First-principles data

HSE06+D3(BJ) run on Zr3Ti2S10 (C2/m), sheet, 2 layers finished: calculated E_g = 1.4 eV
HISS run on monoclinic Sb₂SSeTe (C2/m, #12) finished: calculated E_g = 0.2 eV
hybrid DFT (HSE06) run on TaPd₂Zn, slab model of the (110) surface, about 8 Å thick, with Co for the outermost Pd finished: calculated E_g = 0.0 eV
DFT (LDA) run on monoclinic In₂TaNbO₈ (P2, #3) finished: calculated E_g = 3.3 eV